Calculations on AgBa₂O₆Sb [#87] with r²SCAN+rVV10 (remark: doubtful) yield a hole effective mass (harmonic mean over directions) of 2.012 mₑ.
Calculations on BrCl₅Cs₂Mn [#107] with DFT (PBEsol) (remark: doubtful) yield a hole effective mass (harmonic mean over directions) of 1.400 mₑ.
With DFT (PBEsol), we obtain for ordered ZnS₀.₅Se₀.₂₅Te₀.₂₅ [#8] a hole effective mass (harmonic mean over directions) of 0.309 mₑ, a G_VRH of 28.70 GPa, a VRH-averaged elastic modulus E of 75.06 GPa, a Poisson's ratio (Voigt–Reuss–Hill average) of 0.308 and a polycrystalline P-wave velocity of 4.539 km/s.
Calculations on Cl₄CsGeRb [#107] with HISS yield a hole effective mass (harmonic mean over directions) of 0.245 mₑ and a frequency of the highest optical mode at Γ in the computed cell of 219.9 cm⁻¹.
With DFT (PBEsol), we obtain for LiLuSSe [#166] a hole effective mass (harmonic mean over directions) of 0.575 mₑ, a G_VRH of 19.00 GPa, a VRH-averaged elastic modulus E of 51.33 GPa, an elastic stiffness c11 of 77.78 GPa and an elastic stiffness c12 of 51.17 GPa.
With DFT (PBEsol), we obtain for K2MgSnS4 [I-42m] a hole effective mass (harmonic mean over directions) of 1.002 mₑ, a G_VRH of 15.43 GPa, a VRH-averaged elastic modulus E of 38.74 GPa, an elastic stiffness c11 of 49.35 GPa and an elastic stiffness c12 of 10.47 GPa.
Calculations on HTeY [#194] with optPBE-vdW yield a hole effective mass (harmonic mean over directions) of 0.371 mₑ, a G_VRH of 52.71 GPa, a VRH-averaged elastic modulus E of 125.6 GPa, an elastic stiffness c11 of 131.5 GPa and an elastic stiffness c12 of 35.37 GPa.
With MGGAC, we obtain for NaBaAs [F-43m] (remark: doubtful) a hole effective mass (harmonic mean over directions) of 1.312 mₑ.
With r2SCAN meta-GGA, we obtain for Mg2WO5 [Cmcm] a hole effective mass (harmonic mean over directions) of 1.803 mₑ.
With optB88-vdW, we obtain for BiCa₂Cl [#166] a hole effective mass (harmonic mean over directions) of 0.274 mₑ, a G_VRH of 12.15 GPa, a VRH-averaged elastic modulus E of 31.79 GPa, an elastic stiffness c11 of 51.89 GPa and an elastic stiffness c12 of 24.28 GPa.
With DFT (PBEsol), we obtain for BaO₃Sb [#148] (remark: doubtful) a hole effective mass (harmonic mean over directions) of 0.642 mₑ.
With optB86b-vdW, we obtain for SrPbSeO6 [P312] a hole effective mass (harmonic mean over directions) of 4.375 mₑ.